Q: What does DFT (PBEsol) give for Cu substituting for Cr (8-fold site) in Cr3Au5 (Cmmm) (16.7% Cu) (remark: not the ground state)?
A: The density of states within about 0.4 eV of the Fermi energy is 0.678 states/eV per atom, the spin polarisation in the vicinity of the Fermi level is 41.51 %, the total magnetic moment per cell is 20.02 μ_B and the highest spin moment of any atom is 3.654 μ_B.

Q: What does r2SCAN meta-GGA give for Pt₃Sc₄Sn (Pmm2, no. 25)?
A: The a is 3.486 Å, the lattice constant b is 4.396 Å, the lattice constant c is 10.33 Å, the ρ is 9.273 g cm⁻³, the avg. NN distance r_NN is 2.719 Å and the mean Sn–neighbor distance (9 nearest neighbors) is 2.934 Å.

Task: estimate the rMS-RPBEl result for an Au dopant on a Cu site in CoCuIrSi (F-43m, no. 216) (1-in-8 replacement).
Answer: density of states within about 0.4 eV of the Fermi energy 0.583 states/eV per atom

Task: estimate the WC result for a Bi dopant on a Pt site in N₂Pt (Pa-3, no. 205) (1-in-8 replacement) (remark: doubtful: it includes the strain energy of another functional's geometry).
Answer: substitutional energy 3.90 eV

Task: estimate the r2SCAN meta-GGA result for a neutral native Ca interstitial in Al₈BaCa₃ (Cm, no. 8) (36-atom cell, μ_i = μ_i(pure element)).
Answer: defect formation energy 3.81 eV

Q: What does N12 give for the (11-20) AsLaPt surface (P-6m2, no. 187) (8.7 Å thin film)?
A: The density of states within about 0.2 eV of the Fermi energy is 0.433 states/eV per atom.

Task: estimate the v2-sregTM result for AsLaORu (P4/nmm, no. 129).
Answer: density of states within about 0.2 eV of the Fermi energy 0.276 states/eV per atom

Task: estimate the TASK result for an atomically thin sheet of Hf₂S₉SeSn₃ (Cm, no. 8) (1 ML).
Answer: conduction band minimum below the vacuum level 4.96 eV

Task: estimate the GAM result for At₃La (Cmcm, no. 63) (remark: doubtful: it includes the strain energy of another functional's geometry).
Answer: formation enthalpy -1.40 eV atom⁻¹

Q: What does rev-vdW-DF2 give for the (001) LaPd₄Sn₂ surface (P4₂/mnm, no. 136) (6.3 Å thin film)?
A: The density of states within about 0.2 eV of the Fermi energy is 0.741 states/eV per atom.

Task: estimate the DFT (PBEsol) result for a neutral native Te interstitial in Co₂PtTe₄ (Fd-3m, no. 227) (28-atom supercell).
Answer: density of states within about 0.4 eV of the Fermi energy 0.465 states/eV per atom

Task: estimate the BLYP result for a (10-10)-oriented slab of Fe₃Sn (film thickness ~9 Å).
Answer: density of states within about 0.2 eV of the Fermi energy 0.752 states/eV per atom, spin polarisation in the vicinity of the Fermi level -21.17 % and highest spin moment of any atom 2.537 μ_B

Task: estimate the DFT (PBEsol) result for F₂TlV (R-3m, no. 166).
Answer: density of states within about 0.2 eV of the Fermi energy 0.247 states/eV per atom, spin polarisation in the vicinity of the Fermi level 17.56 %, single-crystal elastic constant C11 99.94 GPa, single-crystal elastic constant C12 39.56 GPa, single-crystal elastic constant C13 10.99 GPa and single-crystal elastic constant C33 13.40 GPa

Task: estimate the HISS result for the (010) AgAuS₂ surface (C2/m, no. 12) (7.2 Å thin film).
Answer: work function φ 4.75 eV

Q: What does r2SCAN meta-GGA give for AsCd₂Pb₄Sn₂Te₇ (Cm, no. 8) (intermediate defect pair) (remark: doubtful: it includes the strain energy of another functional's geometry)?
A: The E(pair) − E(isolated defects) is 0.007 eV.

Task: estimate the HISS result for a neutral Te interstitial in MgCd6Se6Te (R3m) (42-atom cell).
Answer: calculated largest spacing between adjacent energy levels near the Fermi level 1.587 eV and calculated highest occupied to lowest unoccupied eigenvalue gap 1.587 eV

Task: estimate the r2SCAN+rVV10 result for Zr substituting for Ti in Ti2VAu (P42/mmc) (1 in 16).
Answer: density of states within about 0.4 eV of the Fermi energy 0.961 states/eV per atom

Q: What does DFT (PBEsol) give for Fe₉NiPdPt (Pm, no. 6)?
A: The density of states within about 0.4 eV of the Fermi energy is 1.268 states/eV per atom, the spin polarisation in the vicinity of the Fermi level is -28.03 % and the highest spin moment of any atom is 2.662 μ_B.

Q: What does HSEsol give for HfTaNb2C4 (R3m)?
A: The density of states within about 0.4 eV of the Fermi energy is 0.257 states/eV per atom.

Q: What does DFT (PBEsol) give for the (11-20) CsLa₂O₄Rb surface (P-6m2, no. 187) (7.4 Å thin film)?
A: The surface formation energy is 0.62 J m-2.

Q: What does HSE06 hybrid DFT give for the (10-10) Au₃Rh₂Y₃ surface (P-62m, no. 189) (6.2 Å thin film)?
A: The density of states within about 0.2 eV of the Fermi energy is 0.415 states/eV per atom.

Q: What does HSE06 hybrid DFT give for a neutral Ge-on-Si antisite defect in Ag₂CaGeSi (I4mm, no. 107) (25-atom supercell)?
A: The density of states within about 0.4 eV of the Fermi energy is 0.263 states/eV per atom.

Q: What does DFT-LDA give for neutral C at an interstitial site in Mg₁₄NiSn (P-6m2, no. 187) (32-atom cell, μ_i = μ_i(pure element)) (remark: doubtful: it includes the strain energy of another functional's geometry)?
A: The defect formation energy is 1.83 eV.

Task: estimate the r2SCAN+D3(BJ) result for HfNbTaTe₆ (Cm, no. 8).
Answer: ρ 8.062 g cm⁻³, avg. NN distance r_NN 2.793 Å, a 14.97 Å, lattice constant b 3.761 Å, lattice constant c 9.492 Å and angle between the a and c axes of the conventional cell 110.1 °

Task: estimate the r2SCAN meta-GGA result for a Ta dopant on a Bi site in rhombohedral BiFeO₃ (R3c, no. 161) (1-in-8 replacement) (remark: doubtful).
Answer: substitutional energy -3.05 eV

Q: What does PBEsol+DMFT give for the (100) surface of CoPTe (Pmn21) (5.4 Å film)?
A: The largest persistent d-electron local moment in the paramagnet is 0.235 μ_B, the maximum instantaneous local moment of a d shell is 1.383 μ_B and the quasiparticle mass enhancement 1/Z is 1.308.

Q: What does SOGGA give for a S dopant on an As site (site 4 of 7) in Al₃As₇Ga₄ (Imm2, no. 44) (1-in-14 replacement) (remark: doubtful: it includes the strain energy of another functional's geometry)?
A: The substitutional energy is 0.35 eV.

Task: estimate the HISS result for the (11-20) As₂Cd₂KRb surface (P-3m1, no. 164) (4.5 Å thin film).
Answer: calculated energy band gap 2.00 eV

Q: What does HISS give for Cr₃InTe₈V (R3m, no. 160)?
A: The highest spin moment of any atom is 3.510 μ_B.

Q: What does HSE06 hybrid DFT give for Ta substituting for Mo (site 3 of 3) in WMo3Se4Te4 (Pmm2) (1 in 6) (remark: doubtful: the run may have ended in a false, metastable or unconverged electronic or spin state)?
A: The calculated largest spacing between adjacent energy levels near the Fermi level is 0.805 eV, the calculated highest occupied to lowest unoccupied eigenvalue gap is 0.000 eV, the total magnetic moment per cell is 0.500 μ_B and the highest spin moment of any atom is 0.183 μ_B.

Q: What does MS0 give for L12 InNi₃?
A: The total magnetic moment per atom is 0.28 μB per atom.

Q: What does DFT (PBEsol) give for a neutral N vacancy defect in AuN₂SbTi₄ (P-6m2, no. 187) (32-atom supercell)?
A: The density of states within about 0.4 eV of the Fermi energy is 0.713 states/eV per atom.